Calculated properties

PBE0-D3(BJ)//ωB97X-D3(BJ) (ωB97X-V for some structures) predicts that the gas-phase silylation MoO2(acac)2 + SiH4 → MoO2(SiH3)(acac) + Hacac (Hacac: acetylacetone (enol), acac: acetylacetonate) (remark: not checked against measurements) has an activation enthalpy at 298 K (from separated reactants, singlet path) of 178.8 kJ/mol.
r²SCAN predicts that an In atom (bonded to 4 O and 1 H; to 5 O without the defect; 2.21 Å from the defect) at an O vacancy holding one H (charge +1; as H on metal; the missing O was bonded to 1 In, 1 Ga and 2 Zn; nearest metals Zn at 2.0 Å, Zn at 2.0 Å, In at 2.2 Å, Ga at 2.5 Å and Zn at 3.4 Å) in a-In–Ga–Zn–O with cation ratio In:Ga:Zn = 1:1:2 (remark: not checked against measurements; a learned potential made the glass; without the cell's charged background, about 0.2 eV higher per unit of positive charge; with the core hole its sign may differ) has an initial-state In 1s binding-energy shift (relative to its element's mean in the defect-free film) of 0.82 eV and an initial-state In 1s binding-energy shift (relative to the same atom without the defect) of 0.53 eV.